| crystal | space group | case | method | root-mean-square displacement of Pt along one axis at 0 K by r2SCAN [Å] | root-mean-square displacement of Pt along one axis at 298 K by r2SCAN [Å] |
|---|---|---|---|---|---|
| PtTi3C2 | P63/mmc | element: Pt, at: M | r2SCAN, harmonic | 0.0356 | 0.094 |